Task: estimate the PBEsol ΔSCF on HSE06 geometries result for a Si atom (bonded to 4 N at 1.72 to 1.83 Å; 1.8 Å into the amorphous Si3N4 from the interface at the metal face (0001) of Al0.25Ga0.75N) in a stack of Si3N4 on the polar planes of Al0.25Ga0.75N (remark: atoms' shifts narrowly missed their lab check; one small model of the interface; the frozen core made Si's shifts 12% too large in test molecules).
Answer: Si 2p core-level shift with respect to the mean binding energy in the a-Si3N4 interior -0.26 eV, initial-state Si 2p core-level shift with respect to the average line position inside the a-Si3N4 -0.26 eV and electronic relaxation contribution to the Si 2p BE shift from the average over interior silicon atoms of the amorphous Si3N4 0.00 eV

Task: estimate the a mean-field microkinetic model on optB88-vdW//rev-vdW-DF2 (worse than guessing on published processes) result for Mo thermal ALD process MoBr4/HI/H2 on Mo(110) (doses: 10 Pa for 2 s then 100 Pa for 10 s then 100 Pa for 10 s, with 5 s purges) (remark: this model missed its lab check; self-limited growth).
Answer: net Mo GPC at 400 °C 0.25 atoms/nm²

Task: estimate the B2GP-PLYP-D3(BJ)//ωB97X-D3(BJ) result for the gas-phase dissociative electron attachment e⁻ + PCl2(NEt2) → PCl(NEt2) + Cl⁻ (remark: not checked against measurements).
Answer: thermodynamic threshold energy at 0 K -0.07 eV

Task: estimate the r2SCAN result for an O atom (bonded to 3 In and 1 Zn; 3.72 Å from the defect) at interstitial H (charge +1; as a hydroxyl; nearest metals Zn at 2.4 Å, In at 2.5 Å, In at 2.7 Å, Ga at 3.0 Å and In at 3.0 Å) in non-crystalline In–Ga–Zn oxide with [In]:[Ga]:[Zn] = 3:1:2 (remark: not checked against measurements; a learned potential made the glass; without the cell's charged background, about 0.2 eV higher per unit of positive charge; with the core hole its sign may differ).
Answer: initial-state O 1s core-level binding energy shift relative to the O average in the defect-free film -0.10 eV and initial-state O 1s core-level shift (CLS) from the same atom's binding energy in the pristine structure 0.13 eV

Q: What does rev-vdW-DF2 with spin-orbit coupling give for a 4-monolayer-thick WS2 nanosheet in an AbA-BcB-AbA-BaB arrangement (stacking written from the bottom layer up, anion sites capitalized) (remark: not checked against measurements)?
A: The difference in mean electrostatic potential at the atomic sites (layer 2 minus layer 1, counted from the bottom) is -50.7 mV, the difference in mean electrostatic potential at the atomic sites (layer 3 minus layer 2, counted from the bottom) is 59.0 mV and the difference in mean electrostatic potential at the atomic sites (layer 4 minus layer 3, counted from the bottom) is -8.3 mV.

Q: What does PBE0-D3(BJ)//ωB97X-D3(BJ) give for the gas-phase dissociative ionization e⁻ + Ru(acac)(CO) → Ru(CO) + acac⁺ (rearranged) + 2 e⁻ (acac: acetylacetonato) (remark: not checked against measurements)?
A: The thermodynamic threshold energy at 0 K is 12.13 eV.

Task: estimate the r2SCAN result for ZrO2:Pb (Pca2₁, 6.25% cation-site substitution, 3.12% of O sites vacant for charge balance) (zero stress, one Zr30Pb2O62 special quasirandom structure (SQS)).
Answer: orientationally averaged static dielectric constant, clamped cell 26.9, long-axis (a) static dielectric constant, strain-clamped 23.6, ε22(0), electronic plus ionic, at fixed strain 27.5 and static relative permittivity εr along the polar c-axis at constant strain 29.5

Task: estimate the ωB97M-V/C-PCM//B3LYP-D4 result for the attack of H2SO4(aq) that breaks the Si–N bond of Si(NHSiH3)3-NH2 (a cluster representing silicon nitride) (3 extra explicit H2O, [preassociated etchant] = 1 M, associative mechanism) (remark: this method missed its lab check; in ωB97M-V/SMD it lies below a neighboring minimum, so is no barrier from that side).
Answer: Gibbs free energy of the first transition state (Si-O bond formation and H transfer) relative to the separated reactants at 25 °C -21.0 kJ/mol

Task: estimate the PBEsol on r2SCAN geometries result for one additional Zn atom in a densified amorphous SiO2 network (net charge 0, mean of per-cell minimum-energy sites) (remark: not checked against measurements; the glass is a bond-switching model).
Answer: incorporation energy with respect to bulk Zn 1.66 eV and incorporation energy relative to an isolated Zn atom 0.08 eV

Task: estimate the r2SCAN result for an O atom (bonded to 2 In and 1 Ga; 3.39 Å from the defect) at an O vacancy holding one H (charge +1; as H on metal; the missing O was bonded to 2 In and 2 Ga; nearest metals Ga at 1.8 Å, Ga at 2.0 Å, In at 2.3 Å, In at 2.4 Å and Ga at 3.4 Å) in non-crystalline In–Ga–Zn oxide with [In]:[Ga]:[Zn] = 4:1:1 (remark: such values missed their lab check; a learned potential made the glass).
Answer: ¹⁷O quadrupolar coupling constant C_Q 4.01 MHz and EFG asymmetry parameter η 0.33

Task: estimate the HSE06 (partly with r2SCAN force constants) + T-matrix and Boltzmann transport result for a substitutional Pt atom in diamond (C) (defect charge +1, spin moment 1 μB, 1×10²⁰ defects per cm³, phonon-electron scattering not included) (remark: the same calculation in r2SCAN missed its lab check on dopants that give free carriers; leaves out scattering by the defect's spin or reorientation; rough, as its electronic state depends on the k-points; the force constants are rough).
Answer: lattice thermal conductivity (LTC) at T = 200 K 358 W/(m·K), lattice thermal conductivity (LTC) at T = 400 K 381 W/(m·K) and lattice thermal conductivity (LTC) at T = 600 K 376 W/(m·K)

Q: What does RPBE//rev-vdW-DF2 give for atomic nitrogen adsorbed as a layer on Co/Si-terminated CoSi(100) (lateral cell area: 1.17 nm²) (remark: not checked against measurements; the surface itself rearranges; lies above a mixture of thinner and denser layers in rev-vdW-DF2)?
A: The E_form per adsorbate (mean, 6.8 nm⁻², N2(g) reference) is 0.68 eV and the E_form per adsorbate (mean, 8.5 nm⁻², N2(g) reference) is 0.62 eV.

Task: estimate the HISS result for H interstitial near the nitrided SiO2/4H-SiC interface on the polar faces (1.2 Å into the amorphous SiO2 from interface 2, the C face, (000-1), of 4H-SiC against nitrided SiO2, bonded to 1 N at charge +1, bonded to 1 O at charge -1) (remark: one site in one model; shallow levels aren't counted; the H stays a proton, with its electrons on the stack's own atoms; its depth differs with its charge).
Answer: trap charge state in equilibrium with EF at Ev of 4H-SiC 1 e and equilibrium charge state at EF = EC in 4H-SiC -1 e

Task: estimate the r2SCAN result for wurtzite-type AlN with scandium substituted on 8.33% of the cation sites ((0001) epitaxial film, 0% biaxial strain, alloy modeled by one Al44Sc4N48 SQS) (remark: not checked against measurements).
Answer: κ⊥ (static, perpendicular to c, fixed strain) 8.21 and static dielectric constant along c at fixed strain 10.01

Task: estimate the r2SCAN result for an O atom (bonded to 1 Ga and 3 Zn; 3.40 Å from the defect) at an O vacancy holding one H (charge -1; as H on metal; the missing O was bonded to 3 In; nearest metals In at 1.4 Å, In at 2.1 Å, In at 2.3 Å, Zn at 2.9 Å and Zn at 3.3 Å) in non-crystalline In–Ga–Zn oxide with [In]:[Ga]:[Zn] = 4:2:3 (remark: such values missed their lab check; a learned potential made the glass; it may ionize in a larger cell; metals trap two of the electrons, and in HSE06 such forms are almost never as stable as charge +1).
Answer: ¹⁷O quadrupolar coupling constant C_Q -3.79 MHz and EFG asymmetry parameter η 0.57

Q: What does ωB97M-V//ωB97X-D3(BJ) give for the gas-phase ion-pair formation e⁻ + Ru(allyl)(CO)3 → Ru(allyl)(CO)2⁻ + CO⁺ + e⁻ (remark: not checked against measurements)?
A: The thermodynamic threshold energy at 0 K is 13.67 eV.